{"formula": "orthorhombic Ta3N5", "case": "Ta-site Cu, 8f Wyckoff site, 6 N neighbours, mean distance 2.09 Å", "xc": "DFT-HSE06", "remark": "this method missed its lab check", "highest stable charge q [e]": 2}
{"formula": "wurtzite CdS", "case": "S-site H", "xc": "DFT-HSE06", "remark": "this method missed its lab check", "highest stable charge q [e]": 1, "lowest thermodynamically stable charge state [e]": 0.00}
{"formula": "Bi substituting for Sn in free-standing monolayer 1T-SnSe2", "xc": "DFT-HSE06", "highest accessible stable charge state q [e]": 1, "minimum stable charge state [e]": -1}
{"formula": "monoclinic Ga2O3", "case": "Mo interstitial defect", "xc": "r2SCAN with HSE06 band edges", "remark": "a lower state may be missing; a further charge may be stable", "highest stable charge q [e]": 6, "lowest thermodynamically stable charge state [e]": 1}
{"formula": "Dy2O3", "sg": "Ia-3", "case": "Mo interstitial defect", "xc": "DFT-HSE06", "remark": "a lower state may be missing; a further charge may be stable; this method missed its lab check", "highest stable charge q [e]": 6, "lowest thermodynamically stable charge state [e]": 0.00}
{"formula": "2H-MoSe2", "sg": "P63/mmc", "case": "interstitial B", "xc": "r2SCAN+rVV10 with HSE06 band edges", "remark": "a lower state may be missing", "highest stable charge q [e]": 1, "lowest thermodynamically stable charge state [e]": -1}
{"formula": "C40 MoSi2", "case": "Ag interstitial defect", "xc": "r2SCAN with HSE06 band edges", "remark": "a charge may not be stable; a lower state may be missing; a further charge may be stable; this method missed its lab check", "highest stable charge q [e]": 1, "lowest thermodynamically stable charge state [e]": -1}
{"formula": "HfSiO4", "sg": "I4_1/amd", "case": "Hf-site P", "xc": "DD-RSH-CAM", "remark": "this method missed its lab check", "highest stable charge q [e]": 1, "lowest thermodynamically stable charge state [e]": -3}
{"formula": "CuAu-ordered GaAlAs2", "sg": "P-4m2", "case": "interstitial Zn, an ordered alloy", "xc": "DFT-HSE06", "remark": "a further charge may be stable; a lower state may be missing; this method missed its lab check", "highest stable charge q [e]": 2, "lowest thermodynamically stable charge state [e]": 0.00}
{"formula": "rhombohedral Sb2Te3", "sg": "R-3m", "case": "As interstitial defect", "xc": "DD-RSH-CAM", "remark": "a further charge may be stable; a lower state may be missing; this method missed its lab check", "highest stable charge q [e]": 0.00, "lowest thermodynamically stable charge state [e]": -1}
{"formula": "InAl7N8", "sg": "Cm", "case": "S on N's site, an ordered alloy, on the 2a site with 4 Al neighbours at a mean 1.94 Å", "xc": "r2SCAN with HSE06 band edges", "remark": "a further charge may be stable; this method missed its lab check", "highest stable charge q [e]": 1, "lowest thermodynamically stable charge state [e]": 0.00}
{"formula": "α-TeO2", "sg": "P41212", "case": "Zn on Te's site", "xc": "DD-RSH-CAM", "remark": "a further charge may be stable", "highest stable charge q [e]": 0.00, "lowest thermodynamically stable charge state [e]": -2}
{"formula": "MgO", "sg": "Fm-3m", "case": "Zr on Mg's site", "xc": "DFT-HSE06", "highest stable charge q [e]": 2, "lowest thermodynamically stable charge state [e]": 0.00}
{"formula": "α-GeSe", "sg": "Pnma", "case": "Se-site Br", "xc": "DD-RSH-CAM", "remark": "a charge may not be stable; a further charge may be stable; this method missed its lab check", "highest stable charge q [e]": 1, "lowest thermodynamically stable charge state [e]": -1}
{"formula": "ordered inverse spinel Zn2SnO4", "sg": "P4_122", "case": "Zn-site B, lattice site of multiplicity 4 and Wyckoff letter a, bonded to 6 O, bond lengths averaging 2.13 Å", "xc": "DD-RSH-CAM", "remark": "a further charge may be stable; this method missed its lab check", "highest stable charge q [e]": 1, "lowest thermodynamically stable charge state [e]": 0.00}
{"formula": "m-HfO2", "case": "Hf-site Re", "xc": "DD-RSH-CAM", "highest stable charge q [e]": 3, "lowest thermodynamically stable charge state [e]": -3}